Computed values

When the gas-phase reaction BBr3(OH2) → BBr3 + H2O is calculated with PBE0-D3(BJ) (remark: this method missed its lab check), the bond dissociation enthalpy at 298 K is 31.5 kJ/mol and the reaction entropy at 298 K and 1 bar is 132 J/(mol K).